Calculated properties

| formula | space group | method | remark | E_form [eV atom⁻¹] |
|---|---|---|---|---|
| Cd₂ZnSeTe₂ | #36 | GGA-PBEsol | - | -0.45 |
| TiZrIn | #194 | WC | doubtful: it includes the strain energy of another functional's geometry | -0.24 |